Q: What does ωB97M-V//r2SCAN+rVV10 give for the reaction Si-H* + SiH3(NSi2H6) → Si-SiH3* + disilazane on 2×1-reconstructed Si(100) with both atoms of each dimer terminated by one H apiece (A = 1.18 nm² per cell) (remark: r2SCAN+rVV10 missed its lab check on barriers)?
A: The activation barrier (from the adsorbed state) is 1.82 eV and the transition-state energy (relative to the separated reactants) is 1.24 eV.

Q: What does rev-vdW-DF2//r2SCAN+rVV10 give for the reaction BH3(g) → BH2* + H* (dissociative adsorption; BH2 goes to the Si atom and H to the P atom) at the two atoms of one dimer (bare Si and bare P) on adsorbate-free Si(001)-(2×1) (A = 2.36 nm² per surface cell) (remark: r2SCAN+rVV10 missed its lab check on barriers; a lower path may exist)?
A: The activation barrier (from the adsorbed state) is 0.95 eV, the transition-state energy (relative to the separated reactants) is -0.66 eV and the reverse barrier is 0.45 eV.

Q: What does RPBE//r2SCAN+rVV10 give for the reaction GeH4(g) → GeH3* + H* (dissociative adsorption; GeH3 goes to the Ge rest atom and H to the Ge adatom) at an adatom and the nearest rest atom (bare Ge and bare Ge) on clean Ge(111)-(2×2) with adatoms (A = 1.66 nm² per surface cell) (remark: r2SCAN+rVV10 missed its lab check on barriers)?
A: The activation barrier (from the adsorbed state) is 1.00 eV, the transition-state energy (relative to the separated reactants) is 1.14 eV, the reverse barrier is 1.50 eV and the overall barrier (largest rise from any state to a later one) is 1.14 eV.

Q: What does HSE06-D3(BJ)//r2SCAN+rVV10 give for the reaction Hacac → acac* + H* (by O-H scission; Hacac = acetylacetone (enol)) on amorphous WO3 with 4.1 OH/nm² (model of the native oxide on W) (A = 1.46 nm² per cell) (remark: r2SCAN+rVV10 missed its lab check on barriers; from a constrained structure, not a true saddle; one patch of a glass that a learned potential made)?
A: The activation barrier (from the adsorbed state) is 0.84 eV and the transition-state energy (relative to the separated reactants) is -0.23 eV.

Task: estimate the HSE06-D3(BJ)//r2SCAN+rVV10 result for the reaction O-H* + SiH3Me → O-SiH2Me* + H2 (SiH3Me = methylsilane) on amorphous SiO2 film surface with an areal OH density of 4.1/nm² (A = 1.45 nm² per cell) (remark: r2SCAN+rVV10 missed its lab check on barriers; one patch of a glass that a learned potential made; the slab has a lower form).
Answer: activation barrier (from the adsorbed state) 1.64 eV and transition-state energy (relative to the separated reactants) 1.05 eV

Task: estimate the r2SCAN+rVV10 result for the reaction N-H* + Si(OEt)4 → N-Si(OEt)3* + EtOH (first ligand exchange) on β-Si3N4(0001) with mixed NH2 (6.0 per nm²) and NH (6.0 per nm²) termination (A = 1.50 nm² per surface cell) (remark: this method missed its lab check on barriers; a higher saddle may lie on the way).
Answer: activation barrier (from the adsorbed state) 1.21 eV, transition-state energy (relative to the separated reactants) 0.36 eV, reverse barrier (from the adsorbed products) 0.79 eV and overall barrier (largest rise from any state to a later one, desorption included) 1.21 eV

Task: estimate the ωB97M-V//r2SCAN+rVV10 result for the reaction SiH4(g) + Cl* → SiH3* + HCl(g) (exchange with a surface group; the two bonds swap partners) at a surface Ge atom next to Si on Cl-terminated Si(001)-(2×1) (A = 2.36 nm² per surface cell) (remark: not checked against measurements; a higher saddle may lie on the way; other bonds change too; the saddle covers only a later part of the step).
Answer: activation barrier (from the adsorbed state) 1.71 eV, transition-state energy (relative to the separated reactants) 1.55 eV and reverse barrier (from the adsorbed products) 1.31 eV

Task: estimate the HSE06-D3(BJ)//r2SCAN+rVV10 result for the reaction N-H* + Mo(MeCp)(CO)2(NO) → N-Mo(CO)2(NO)* + MeCpH (Mo(MeCp)(CO)2(NO) = dicarbonyl(methylcyclopentadienyl)(nitrosyl)molybdenum) on AlN(0001) with three NH2 and one NH3 per four surface Al atoms (A = 1.00 nm² per cell) (remark: r2SCAN+rVV10 missed its lab check on barriers; a higher saddle may lie on the way; the polar slab has an unscreened field).
Answer: activation barrier (from the adsorbed state) 2.97 eV and transition-state energy (relative to the separated reactants) 2.24 eV